Computed values

DFT (LDA) gives neutral interstitial Li (Li_i) in Li5TiP3 (P-1, No. 2) (36-atom host supercell) (remark: doubtful: the moment doesn't fit the electron count, so bands are partly filled on this k-mesh) a computed largest energy gap near the Fermi level of 0.686 eV and a computed highest occupied to lowest unoccupied eigenvalue gap of 0.000 eV.